rhombohedral V2IrC(11-20) surface [R3m, no. 160], 7.1-Å-thick slab
functional: HSEsol
remark: doubtful: it includes the strain energy of another functional's geometry
surface energy: 3.66 J/m2

orthorhombic Rb2VCl3F(1 0 0) surface [Immm, no. 71], 8.4-Å-thick slab
functional: r2SCAN+D3(BJ)-ATM
remark: not the ground state
calculated band gap: 1.38 eV